DFT results

| Formula | Symmetry | Case | Theory | Mean outward NN displacement Δr around the defect [Å] | Largest displacement magnitude among host-lattice atoms [Å] |
|---|---|---|---|---|---|
| Ge3Si7 | C2 | neutral Ge vacancy (site 2 of 2), 40-atom cell | PBE | -0.365 | 0.497 |